Simulation summary

r2SCAN gives heavily cadmium-doped GaAlAs2 (P-4m2) with 12.5% gallium-site substitution (1.4×10²¹ cm⁻³) (long-range-ordered alloy, regularly spaced neutral dopants, constrained to the pristine r2SCAN cell, no SO coupling) (remark: not checked against measurements) a dopant scattering strength for holes 0.23 eV from the band edge at scattering vector 0.78 Å⁻¹, as rms matrix element times cell volume of 93 eV Å³.

TASK on r2SCAN geometries gives bulk AlP (F-43m) in which 3.12% of the aluminum sites are occupied by cadmium (impurity density 7.6×10²⁰ cm⁻³) (neutral dopants in a periodic supercell, undoped r2SCAN lattice parameters, without SOC) (remark: not checked against measurements) a dopant scattering strength for holes 0.15 eV from the band edge at scattering vector 0.57 Å⁻¹, as rms matrix element times cell volume of 100 eV Å³.

LAK on r2SCAN geometries gives AlAs (F-43m) with C on 3.12% of the As sites (6.8×10²⁰ cm⁻³) (periodic array of neutral dopants, at the undoped r2SCAN lattice, no spin-orbit coupling) (remark: not checked against measurements) a dopant scattering strength for holes 0.17 eV from the band edge at scattering vector 0.55 Å⁻¹, as rms matrix element times cell volume of 55 eV Å³.

HSE06 on r2SCAN geometries gives GaAlAs2 in the P-4m2 structure with 6.25% substitution of Ga by Mg (6.8×10²⁰ cm⁻³) (long-range-ordered alloy, regularly spaced neutral dopants, constrained to the pristine r2SCAN cell, no SO coupling) (remark: not checked against measurements) a dopant scattering strength for holes 0.21 eV from the band edge at scattering vector 0.55 Å⁻¹, as rms matrix element times cell volume of 11 eV Å³.

TASK on r2SCAN geometries predicts that InAlP2:C (space group P-4m2) with C substituting 6.25% of P, [C_P] = 1.4×10²¹ cm⁻³ (long-range-ordered alloy, regularly spaced neutral dopants, constrained to the pristine r2SCAN cell, no SO coupling) (remark: not checked against measurements) has a dopant scattering strength for holes 0.21 eV from the band edge at scattering vector 0.78 Å⁻¹, as rms matrix element times cell volume of 3 eV Å³.

LAK on r2SCAN geometries gives bulk AlAs (F-43m) in which 1.56% of the arsenic sites are occupied by carbon (impurity density 3.4×10²⁰ cm⁻³) (neutral dopants in a periodic supercell, undoped r2SCAN lattice parameters, without SOC) (remark: not checked against measurements) a dopant scattering strength for holes 0.13 eV from the band edge at scattering vector 0.48 Å⁻¹, as rms matrix element times cell volume of 7 eV Å³.

LAK on r2SCAN geometries gives InAlP2 (P-4m2) with Be on 6.25% of the Al sites (6.8×10²⁰ cm⁻³) (ordered alloy, periodic array of neutral dopants, at the undoped r2SCAN lattice, no spin-orbit coupling) (remark: not checked against measurements) a dopant scattering strength for holes 0.19 eV from the band edge at scattering vector 0.55 Å⁻¹, as rms matrix element times cell volume of 24 eV Å³.

TASK on r2SCAN geometries predicts that GaAlAs2 in the P-4m2 structure with 3.12% substitution of Al by Be (3.4×10²⁰ cm⁻³) (long-range-ordered alloy, regularly spaced neutral dopants, constrained to the pristine r2SCAN cell, no SO coupling) (remark: not checked against measurements) has a dopant scattering strength for holes 0.17 eV from the band edge at scattering vector 0.48 Å⁻¹, as rms matrix element times cell volume of 37 eV Å³.

r2SCAN predicts that GaAlAs2 in the P-4m2 structure with 1.56% substitution of As by Si (3.4×10²⁰ cm⁻³) (long-range-ordered alloy, regularly spaced neutral dopants, constrained to the pristine r2SCAN cell, no SO coupling) (remark: not checked against measurements) has a dopant scattering strength for holes 0.17 eV from the band edge at scattering vector 0.48 Å⁻¹, as rms matrix element times cell volume of 51 eV Å³.